Calculated properties

tetragonal CuFeRh (I4mm) by r2SCAN => nearest neighbours (Fe–Cu) 2.53 Å, nearest neighbours (Fe–Rh) 2.55 Å
SrNi3Pd4O12 (Im-3) by r²SCAN+U => nearest neighbours (Ni–O) 1.95 Å, nearest neighbours (Pd–O) 2.01 Å, nearest neighbours (Sr–O) 2.70 Å
Hf2Zr3Fe2 (C2/m) by r2SCAN => nearest neighbours (Hf–Fe) 2.60 Å, nearest neighbours (Zr–Fe) 2.61 Å
triclinic C$_{11}$H$_{11}$CdN$_{3}$O$_{8}$ (P$\bar{1}$) by r²SCAN+rVV10 => nearest neighbours (O–H) 0.97 Å, nearest neighbours (N–H) 1.02 Å, nearest neighbours (C–H) 1.08 Å, nearest neighbours (O–N) 1.22 Å, nearest neighbours (C–O) 1.26 Å, nearest neighbours (C–N) 1.33 Å